First-principles data

Crystal; Space group; System; Theory; Remark; Result
Ge4Te3Se; R3m; self-trapped hole; r2SCAN+rVV10; no self-trapped carrier was found; trapping energy 0.00 eV
ZnSeO3; Pnma; small electron polaron; DFT-r2SCAN; -; "trapping energy 1.12 eV; level below conduction band 3.33 eV; distortion energy 2.21 eV; hopping barrier 1.01 eV"
CuGaSeS; I212121; small hole polaron; DFT-r2SCAN; no self-trapped carrier was found; trapping energy 0.00 eV
MgHg3S4; P-43m; small hole polaron; r2SCAN+rVV10; no self-trapped carrier was found; trapping energy 0.00 eV
CuSCN; P63mc; self-trapped electron; DFT-r2SCAN; -; "trapping energy 0.42 eV; level below conduction band 1.74 eV; distortion energy 1.32 eV"
CsSbF4; Pbam; small electron polaron; DFT-r2SCAN; -; "trapping energy 1.92 eV; level below conduction band 4.97 eV; distortion energy 3.05 eV"
AgCdInSe3; Cm; small hole polaron; r2SCAN+rVV10; no self-trapped carrier was found; trapping energy 0.00 eV
TlAlGeS3; P21/m; small hole polaron; DFT-r2SCAN; no self-trapped carrier was found; trapping energy 0.00 eV
wolframite-type MgMoO4; -; small electron polaron; DFT-r2SCAN; -; "trapping energy 0.29 eV; level below conduction band 0.96 eV; distortion energy 0.67 eV; hopping barrier 0.05 eV"
GaAl7N8; Cm; small electron polaron; DFT-r2SCAN; no self-trapped carrier was found; trapping energy 0.00 eV
Mg6SeS5; C2/m; small hole polaron; DFT-r2SCAN; no self-trapped carrier was found; trapping energy 0.00 eV
AgZnPO4; P21/c; self-trapped hole; DFT-r2SCAN; -; "trapping energy 0.69 eV; level above valence band 1.67 eV; distortion energy 0.98 eV; hopping barrier 0.20 eV"